{"formula": "TlPbIBr2", "sg": "Cmc21", "xc": "r2SCAN", "volume per atom [A^3/atom]": 37}
{"formula": "HfZrTiO6", "sg": "P3m1, #156", "xc": "r2SCAN", "hole conductivity effective mass (directional harmonic mean) [m_e]": 0.712}